trigonal Sc2GeSb2Se7 (P-3m1, #164) / rev-vdW-DF2 / volume per atom: 25.3 Å3/atom
orthorhombic In3Sn2 (Fmmm, #69), under biaxial strain of +2.4% in the (001) plane / SevenNet-0 (machine-learned potential) (remark: doubtful: it relaxed to a cell whose proportions differ from the given one's by over 8%) / volume per atom: 27.8 Å3/atom
YC2 (I4/mmm) / MACE-MPA-0 (machine-learned potential) / volume per atom: 11.6 Å3/atom
trigonal AgCu6In5 (P3m1, #156), at 8 GPa / r2SCAN meta-GGA / volume per atom: 16.2 Å3/atom